First-principles data

crystal; symmetry; case; functional; remark; number of unpaired electrons in the +2 charge state; number of unpaired electrons in the +1 charge state; number of unpaired electrons in the 0 charge state; number of unpaired electrons in the -1 charge state; m_loc(P), q = +2, PAW-sphere projection [μB]; m_loc(P), q = 0, PAW-sphere projection [μB]
zinc-blende CdTe; F-43m; interstitial P; r2SCAN+rVV10; "the spin is unsure; a lower state may be missing"; 1; 0.0; 1; 0.0; 0.27; 0.15